First-principles data

With harmonic transition-state theory on RPBE//rev-vdW-DF2, we obtain for the reaction Ru(hfac)2(CO)2* → Ru(hfac)(CO)2* + hfac* on Ru(0001) precovered with 3.8 CO per nm² (1.59 nm² cell, hfac: hexafluoroacetylacetonate) (remark: a lower path may have been missed; DFT didn't follow the whole path; an earlier saddle may be higher; may be too fast, as any rise to the separated fragments isn't counted) a log10 γ (reaction probability per gas-phase collision with the surface, no blocking by the layer, 300 °C) of -25.7.

Calculations on the reaction HCOOH* → HCO* + OH* on Mo(110) precovered with 1.1 PhMe per nm² (lateral cell area: 1.75 nm²) with harmonic transition-state theory on rev-vdW-DF2 (remark: this method missed its lab check on clean surfaces' barriers; any barrier to entering the layer is left out) yield a log10 γ (reaction probability per gas-phase collision with the surface, no blocking by the layer, 300 °C) of 0.0.